Calculated properties

[r2SCAN+rVV10] AlCl3 on NH-covered TiN(111) (θ = 1 ML NH, next-layer N sites), associative (non-dissociative) adsorption at 1.08 nm⁻² (remark: an idealized termination; a bond of the surface opens): net Bader charge on the adsorbate = 0.02 e, work function change on adsorption = 2.45 eV
[PBEsol] interstitial H at the metastable form of the coincidence interface of RuAl(110) with O-terminated α-quartz SiO2(0001), one solute atom per 1.26 nm², matched at 10:6 surface cells, rotated by 0°, SiO2 strained by 1.1% and -1% (remark: not checked against measurements; an idealized interface, with no sites tried inside the SiO2; the partner has distorted; the clean interface may be only metastable; the interface was relaxed in a higher electronic state): segregation energy from an interstitial site in bulk RuAl (negative if bound) (most stable site) = -1.13 eV
[LAK on r2SCAN geometries] amorphous 2:1:1 indium-gallium-zinc oxide, O atom (bonded to 4 In; 3.60 Å from the defect) at interstitial H (charge +1; as a hydroxyl; nearest metals Zn at 2.5 Å, In at 2.7 Å, In at 2.8 Å, In at 3.2 Å and In at 3.2 Å) (remark: such values missed their lab check; a learned potential made the glass): quadrupole coupling C_Q of ¹⁷O = -2.25 MHz
[r2SCAN] beta-Si3N4, C_{Si}–B_{Si} center, lowest-energy structure taken separately for each charge (remark: the pair may not be bound; not checked against measurements): relaxation volume (charge -1, Fermi level at the valence band top) = -17.6 Å³, relaxation volume (charge -1, Fermi level at the conduction band bottom) = -19.9 Å³, slope of the formation energy with tensile biaxial strain in the (001) plane (charge -1, Fermi level at the valence band top) = 450 meV/%, slope of the formation energy with tensile strain under uniaxial stress along [100] (charge -1, Fermi level at the valence band top, minimum over orientations) = 120 meV/%, slope of the formation energy with tensile strain under uniaxial stress along [100] (charge -1, Fermi level at the valence band top, maximum over orientations) = 144 meV/%
[RPBE ΔSCF on r2SCAN+rVV10 geometries] adsorbate-free Mo(110), S atom (in C6H13S; bonded to C, and to 4 Mo of the surface) of reacted HexSH (split into C6H13S (on Mo) and H (on Mo)), areal coverage of 0.89 per square nanometer (remark: its lab check passed, but had no case like this; other products may be lower): core-level S 2p3/2 binding energy (from the Fermi level, calibrated to one measured line) = 162.94 eV
[r2SCAN with spin–orbit coupling] Ga2 La3 Ni4 in C2/m, r2SCAN-optimized geometry with lattice parameters b < c < a: mean Fermi velocity = 2.98 ×10⁵ m/s
[scalar-relativistic r2SCAN] two-atom system of uncharged H and La in free space, pair potential normalized to the Coulomb repulsion of the bare nuclei, lowest electronic state obtained (remark: not checked against measurements): screening function (0.05 Å apart) = 0.643, screening function (0.07 Å apart) = 0.561, screening function (0.1 Å apart) = 0.465, screening function (0.125 Å apart) = 0.404, screening function (0.15 Å apart) = 0.356, screening function (0.2 Å apart) = 0.284
[r2SCAN with semicore states] amorphous form of In2O3, In atom (bonded to 6 O at 2.08 to 2.26 Å), quenched sample no. 4, free of defects (remark: such values missed their lab check, which had only other elements; a learned potential made the glass): quadrupole coupling C_Q of ¹¹⁵In = -117 MHz